Calculated properties

CH2CHCHCH on Rh(111) was studied in optB88-vdW//rev-vdW-DF2 (remark: the same calculation in rev-vdW-DF2 missed its lab check), where its formation energy referenced to gas-phase CH4 and H2 equals 2.92 eV.